Calculated properties

Crystal & Space group & Case & experiment & Theory & Result \\
\hline
Hf3C2O & C2/m, monoclinic & - & - & r2SCAN+rVV10 & ρ 13.04 g/cm3; decomposition energy ΔEd (compound minus competing phases) 38 meV per atom; cohesive energy Ec 8.11 eV/atom; N(EF) 0.24 per eV per atom \\
In4Ti8CN3 & P-3m1, trigonal & - & - & r²SCAN & ρ 6.41 g/cm3; decomposition energy ΔEd (compound minus competing phases) 0 meV per atom; cohesive energy Ec 5.41 eV/atom; N(EF) 0.54 per eV per atom \\
Nb2RuB2 & P4/mnc & - & - & r²SCAN & ρ 8.64 g/cm3; decomposition energy ΔEd (compound minus competing phases) 32 meV per atom; cohesive energy Ec 6.98 eV/atom; N(EF) 0.54 per eV per atom \\
mercury indium chromium selenide Hg7In32CrSe24 & P1, triclinic & - & - & r2SCAN+rVV10 & ρ 6.49 g/cm3; decomposition energy ΔEd (compound minus competing phases) 119 meV per atom; cohesive energy Ec 2.86 eV/atom; N(EF) 0.15 per eV per atom \\
lanthanum lutetium niobium oxide La7LuNb24O72 & P1, triclinic & nonmagnetic calculation & - & r²SCAN & ρ 5.18 g/cm3; cohesive energy Ec 6.87 eV/atom \\
gallium bismuth telluride Ga2BiTe & P4/mmm, tetragonal & - & - & PBEsol & ρ 7.90 g/cm3; decomposition energy ΔEd (compound minus competing phases) 104 meV per atom; N(EF) 0.41 per eV per atom \\
Sc3SiTe2 & P-3m1, trigonal & - & - & r²SCAN & ρ 4.82 g/cm3; decomposition energy ΔEd (compound minus competing phases) 42 meV per atom; cohesive energy Ec 4.71 eV/atom; N(EF) 0.40 per eV per atom \\
samarium erbium silicide Sm2ErSi2 & P4/mbm, tetragonal & - & - & r²SCAN & ρ 7.12 g/cm3; decomposition energy ΔEd (compound minus competing phases) -18 meV per atom; N(EF) 0.62 per eV per atom \\
silver magnesium gallium sulfide AgMg2GaS4 & I-42m, tetragonal & - & - & r2SCAN+rVV10 & ρ 3.36 g/cm3; decomposition energy ΔEd (compound minus competing phases) 27 meV per atom; cohesive energy Ec 3.90 eV/atom \\
Sc2GeS & R-3m, rhombohedral & - & - & r²SCAN & ρ 4.15 g/cm3; decomposition energy ΔEd (compound minus competing phases) 24 meV per atom; cohesive energy Ec 5.24 eV/atom; N(EF) 0.20 per eV per atom \\
Ba2Sn3O8 & C2/m & - & - & r2SCAN+U & ρ 5.98 g/cm3; decomposition energy ΔEd (compound minus competing phases) 46 meV per atom \\
V2P5O16 & P2/c & - & - & r²SCAN & ρ 2.67 g/cm3; decomposition energy ΔEd (compound minus competing phases) -3 meV per atom; cohesive energy Ec 5.53 eV/atom; N(EF) 0.18 per eV per atom \\
Li-Y-Zn compound Li2Y2Zn15 & R-3m, rhombohedral & - & - & r²SCAN & ρ 6.59 g/cm3; decomposition energy ΔEd (compound minus competing phases) -7 meV per atom; cohesive energy Ec 2.06 eV/atom; N(EF) 0.32 per eV per atom \\
manganese iron tungsten oxide Mn2FeWO6 & P1, triclinic & - & - & r2SCAN+U & ρ 6.53 g/cm3; decomposition energy ΔEd (compound minus competing phases) 33 meV per atom \\
Ra-Cu compound RaCu & P63/mmc, hexagonal & - & - & r2SCAN+rVV10 & ρ 6.53 g/cm3; decomposition energy ΔEd (compound minus competing phases) 52 meV per atom; cohesive energy Ec 2.85 eV/atom; N(EF) 0.44 per eV per atom \\
sodium titanium oxide Na2Ti6O13 & C2/m, monoclinic & - & - & r²SCAN & ρ 3.51 g/cm3; decomposition energy ΔEd (compound minus competing phases) -2 meV per atom; cohesive energy Ec 6.36 eV/atom \\
platinum technetium selenide Pt15TcSe16 & Fmmm, orthorhombic & - & - & r²SCAN & ρ 10.22 g/cm3; decomposition energy ΔEd (compound minus competing phases) 85 meV per atom; cohesive energy Ec 4.45 eV/atom \\
Hf3Si2 & P4/mbm & - & density = 10.92 g/cm³ (U3Si2 type) & r²SCAN & ρ 10.96 g/cm3; decomposition energy ΔEd (compound minus competing phases) -21 meV per atom; cohesive energy Ec 6.53 eV/atom; N(EF) 0.64 per eV per atom \\
copper gallium germanide Cu15Ga4Ge & P4/mmm, tetragonal & - & - & r²SCAN & ρ 8.91 g/cm3; decomposition energy ΔEd (compound minus competing phases) 16 meV per atom; cohesive energy Ec 3.75 eV/atom; N(EF) 0.27 per eV per atom \\
Nb7W & I4/mmm & - & - & r²SCAN & ρ 9.78 g/cm3; decomposition energy ΔEd (compound minus competing phases) 7 meV per atom; cohesive energy Ec 6.63 eV/atom; N(EF) 1.21 per eV per atom \\
lead yttrium oxide PbY2O2 & I4/mmm, tetragonal & - & - & r²SCAN & ρ 6.71 g/cm3; decomposition energy ΔEd (compound minus competing phases) -27 meV per atom; cohesive energy Ec 6.15 eV/atom; N(EF) 0.24 per eV per atom \\
vanadium boride V2B3 & Cmcm, orthorhombic & - & - & r²SCAN & ρ 5.42 g/cm3; cohesive energy Ec 6.43 eV/atom; N(EF) 0.386 per eV per atom \\
Pd8Ge2P & C2/m & - & - & r²SCAN & ρ 10.44 g/cm3; decomposition energy ΔEd (compound minus competing phases) 19 meV per atom; cohesive energy Ec 4.47 eV/atom; N(EF) 0.31 per eV per atom \\
zirconium vanadium oxide Zr15VO32 & P1, triclinic & - & - & r2SCAN+U & ρ 5.69 g/cm3; decomposition energy ΔEd (compound minus competing phases) 17 meV per atom \\